Calculated properties

| Formula | Symmetry | Case | Functional | Orientation-averaged phonon thermal conductivity at 620 K from r²SCAN Boltzmann transport calculations [W/mK] | Lowest directional κ_L at 620 K (r2SCAN, phonon BTE) [W/mK] | κ_L anisotropy (max/min) at 620 K from the r²SCAN phonon BTE | Mean ratio of phonon line width to phonon frequency at 620 K (DFT-BTE, r2SCAN) [%] | off-diagonal fraction κ_OD/κ_L at 620 K (BTE, r2SCAN) [%] | Direction-averaged κ_L (r2SCAN, phonon BTE, 620 K, grain size 20 nm) [W/mK] |
|---|---|---|---|---|---|---|---|---|---|
| BN | F-43m | temperature: 620, grain: 20 | Boltzmann equation in r2SCAN | 417.34 | 417.34 | 1.00 | 0.20 | 0.00 | 97.17 |